First-principles data

Crystal  Space group  experiment  Method  Result
Ba2As2O7  P-1  -  r2SCAN shifted to the HSE06 gap  refractive index at 589 nm (at 42° from a) 1.74; refractive index at 589 nm (at 47° from b) 1.74; refractive index at 589 nm (at 17° from c) 1.76
monoclinic Na2ZnSi2S6  Cc, monoclinic  -  r2SCAN shifted to the HSE06 gap  refractive index at 589 nm (at 23° from a) 2.13; refractive index at 589 nm (along b) 2.16; refractive index at 589 nm (at 34° from c) 2.16
TlCaCo2Br8  P-1  -  r2SCAN+U+rVV10 shifted to the HSE06 gap  refractive index at 589 nm (at 42° from c) 1.72; refractive index at 589 nm (at 29° from b) 1.82; refractive index at 589 nm (at 40° from a) 2.00
trigonal Nb3IBr7  P3m1, trigonal  -  r2SCAN+rVV10 shifted to the HSE06 gap  refractive index at 589 nm (across c) 2.54; refractive index at 589 nm (along c) 2.37
trigonal Cs2PtC2  P-3m1, trigonal  -  r2SCAN shifted to the HSE06 gap + SOC  refractive index at 589 nm (across c) 2.16; refractive index at 589 nm (along c) 5.39
orthorhombic yttrium monosilicate (Y2SiO5)  Pnma, orthorhombic  Y2SiO5 (C2/c): refractive index = 1.785 (single crystal, at 633 nm, printed as n_xy); Y2SiO5 (phase not stated): refractive index = 1.8 (single crystal, at 420 nm)  r2SCAN shifted to the HSE06 gap  refractive index at 589 nm (along a) 1.85; refractive index at 589 nm (along b) 1.86; refractive index at 589 nm (along c) 1.85
Ca5As3F  I4/mcm  -  r2SCAN shifted to the HSE06 gap  refractive index at 589 nm (across c) 3.53; refractive index at 589 nm (along c) 3.52
LiHgPd2F8  C2/m  -  r2SCAN shifted to the HSE06 gap  refractive index at 589 nm (at 16° from c) 1.19; refractive index at 589 nm (at 38° from a) 1.90; refractive index at 589 nm (at 33° from b) 1.97
orthorhombic BaSeS  Cmcm, orthorhombic  -  r2SCAN+rVV10 shifted to the HSE06 gap  refractive index at 589 nm (along a) 2.22; refractive index at 589 nm (along b) 2.87; refractive index at 589 nm (along c) 2.61
KTlAg2I4  I222  -  r2SCAN+rVV10 shifted to the HSE06 gap  refractive index at 589 nm (along a) 2.40; refractive index at 589 nm (along b) 2.37; refractive index at 589 nm (along c) 2.22
VH2Cl6  C2  -  r2SCAN+U+rVV10 shifted to the HSE06 gap  refractive index at 589 nm (along b) 1.85; refractive index at 589 nm (nearly perpendicular to the bc plane) 1.85; refractive index at 589 nm (at 8° from c) 1.86
orthorhombic LiIn2VCl5  Cmc21, orthorhombic  -  r2SCAN+U+rVV10 shifted to the HSE06 gap  refractive index at 589 nm (along a) 2.38; refractive index at 589 nm (along b) 2.13; refractive index at 589 nm (along c) 2.13
BiMnCrO6  P42nm  -  r2SCAN+U shifted to the HSE06 gap  refractive index at 589 nm (across c) 2.82; refractive index at 589 nm (along c) 2.93
tetragonal IrIn2Ga  I41/amd, tetragonal  -  r2SCAN shifted to the HSE06 gap  refractive index at 589 nm (across c) 3.35; refractive index at 589 nm (along c) 3.67
monoclinic Cs2RbKV2O7  C2/m, monoclinic  -  r2SCAN shifted to the HSE06 gap  refractive index at 589 nm (at 36° from c) 1.75; refractive index at 589 nm (along b) 1.84; refractive index at 589 nm (at 23° from a) 1.85
KVO(SO4)2  P212121  -  r2SCAN shifted to the HSE06 gap  refractive index at 589 nm (along a) 1.93; refractive index at 589 nm (along b) 1.79; refractive index at 589 nm (along c) 1.84
Mn2RhS4  P4122  -  r2SCAN shifted to the HSE06 gap  refractive index at 589 nm (across c) 3.76; refractive index at 589 nm (along c) 3.71
Rb4PbP2Se8  Ibam  -  r2SCAN shifted to the HSE06 gap + SOC  refractive index at 589 nm (along a) 2.48; refractive index at 589 nm (along b) 2.65; refractive index at 589 nm (along c) 2.55
NaTlP2O7  P-1  -  r2SCAN shifted to the HSE06 gap  refractive index at 589 nm (at 41° from c) 1.73; refractive index at 589 nm (at 22° from a) 1.77; refractive index at 589 nm (at 14° from b) 1.79
monoclinic Cs6AuH3F2  C2/m, monoclinic  -  r2SCAN+rVV10 shifted to the HSE06 gap  refractive index at 589 nm (at 43° from c) 1.88; refractive index at 589 nm (at 30° from a) 1.88; refractive index at 589 nm (along b) 1.91
tetragonal CdMnAl4Se8  P-4, tetragonal  -  r2SCAN+rVV10 shifted to the HSE06 gap  refractive index at 589 nm (across c) 2.46; refractive index at 589 nm (along c) 2.45
triclinic NiSeO2  P1, triclinic  -  r2SCAN+U shifted to the HSE06 gap  refractive index at 589 nm (at 7° from c) 2.33; refractive index at 589 nm (at 43° from a) 2.38; refractive index at 589 nm (at 43° from b) 2.72
Cu6TeSe2  C2/c  -  r2SCAN shifted to the HSE06 gap  refractive index at 589 nm (at 15° from c) 3.89; refractive index at 589 nm (at 16° from a) 4.39; refractive index at 589 nm (along b) 4.99
RbAgRuF6  P312  -  r2SCAN shifted to the HSE06 gap  refractive index at 589 nm (across c) 1.64; refractive index at 589 nm (along c) 1.52
monoclinic Li3NdHo2Se6  C2/m, monoclinic  -  r2SCAN shifted to the HSE06 gap  refractive index at 589 nm (perpendicular to the ab plane) 2.55; refractive index at 589 nm (along a) 2.70; refractive index at 589 nm (along b) 2.70
Ba3CeTh2P6  C2/m  -  r2SCAN+rVV10 shifted to the HSE06 gap  refractive index at 589 nm (along b) 2.92; refractive index at 589 nm (at 6° from a) 2.97; refractive index at 589 nm (nearly perpendicular to the ab plane) 2.97
orthorhombic rubidium ruthenate(VI) (Rb2RuO4)  Pnma, orthorhombic  -  r2SCAN shifted to the HSE06 gap  refractive index at 589 nm (along a) 1.94; refractive index at 589 nm (along b) 1.92; refractive index at 589 nm (along c) 1.89
rhombohedral Ag2MnSnCl6  R-3, rhombohedral  -  r2SCAN+U+rVV10 shifted to the HSE06 gap  refractive index at 589 nm (across c) 2.09; refractive index at 589 nm (along c) 2.11
La3Te4Br  Pnma  -  r2SCAN+rVV10 shifted to the HSE06 gap  refractive index at 589 nm (along a) 3.35; refractive index at 589 nm (along b) 3.32; refractive index at 589 nm (along c) 3.38
triclinic PuC10O2N2H10Cl4  P-1, triclinic  -  r2SCAN+rVV10 shifted to the HSE06 gap  refractive index at 589 nm (at 54° from a) 1.69; refractive index at 589 nm (at 45° from a) 1.92; refractive index at 589 nm (at 33° from c) 1.99
tetragonal Ca2IClF2  P4mm, tetragonal  -  r2SCAN shifted to the HSE06 gap + SOC  refractive index at 589 nm (across c) 1.89; refractive index at 589 nm (along c) 1.83
monoclinic Na2LiTlF6  P21/c, monoclinic  -  r2SCAN shifted to the HSE06 gap  refractive index at 589 nm (along b) 1.50; refractive index at 589 nm (at 28° from a) 1.51; refractive index at 589 nm (at 60° from c) 1.52